DFT results

Ba2Pt4InSn (P-3m1, trigonal); DFT-r2SCAN; DOS at EF with SOC: 0.43 per eV per atom
Ca2Cu4GaSn3 (P-4m2); DFT-r2SCAN; DOS at EF with SOC: 0.37 per eV per atom
VRuPt2 (Pmmn); DFT-r2SCAN; DOS at EF with SOC: 0.63 per eV per atom; E_coh (SOC): 5.67 eV atom⁻¹
SrCuAuGe2 (I-4m2, tetragonal); DFT-r2SCAN; DOS at EF with SOC: 0.30 per eV per atom
Nb3V3Ir2 (Pmm2); DFT-r2SCAN; DOS at EF with SOC: 0.57 per eV per atom; E_coh (SOC): 6.18 eV atom⁻¹
HgMnSe2 (R-3m); r²SCAN+rVV10; DOS at EF with SOC: 0.17 per eV per atom
BaIr2Si2 (I4/mmm); DFT-r2SCAN; DOS at EF with SOC: 0.21 per eV per atom
Nb6SnSb (Amm2); DFT-r2SCAN; DOS at EF with SOC: 0.54 per eV per atom
Ti12In3Bi (Pmmm, orthorhombic); DFT-r2SCAN; DOS at EF with SOC: 0.78 per eV per atom
Sr2Ni3CuSb4 (P-4m2); DFT-r2SCAN; DOS at EF with SOC: 0.46 per eV per atom
Ti4Sb2P (Pbam, orthorhombic); DFT-r2SCAN; DOS at EF with SOC: 0.80 per eV per atom
HfZrMnCo (F-43m, cubic); DFT-r2SCAN; DOS at EF with SOC: 0.39 per eV per atom; E_coh (SOC): 5.01 eV atom⁻¹
La2CuAu4Al3 (P-4m2, tetragonal); DFT-r2SCAN; DOS at EF with SOC: 0.47 per eV per atom
Ba2In3Bi2 (C2/m); r²SCAN+rVV10; DOS at EF with SOC: 0.41 per eV per atom
WNi2Pt6 (C2/m, monoclinic); DFT-r2SCAN; DOS at EF with SOC: 0.77 per eV per atom; E_coh (SOC): 5.46 eV atom⁻¹
Sr2AuIn (P4/mmm); DFT-r2SCAN; DOS at EF with SOC: 0.62 per eV per atom
La2IrBr (R-3m); r²SCAN+rVV10; DOS at EF with SOC: 0.32 per eV per atom
LaNiOs (Imma); DFT-r2SCAN; DOS at EF with SOC: 0.68 per eV per atom; E_coh (SOC): 5.60 eV atom⁻¹
LaPtP (P63/mmc, hexagonal); DFT-r2SCAN; DOS at EF with SOC: 0.29 per eV per atom; E_coh (SOC): 5.67 eV atom⁻¹
Ba2Pt4AuAs3 (P-4m2); DFT-r2SCAN; DOS at EF with SOC: 0.44 per eV per atom
Pd3Au (Imm2, orthorhombic); DFT-r2SCAN; DOS at EF with SOC: 1.19 per eV per atom
Hf3VMn8 (P3m1, trigonal); DFT-r2SCAN; DOS at EF with SOC: 0.48 per eV per atom; E_coh (SOC): 4.18 eV atom⁻¹
La6Sb3As2Se (C2/m); r²SCAN+rVV10; DOS at EF with SOC: 0.22 per eV per atom
Pd8PTe2 (C2/m); DFT-r2SCAN; DOS at EF with SOC: 0.45 per eV per atom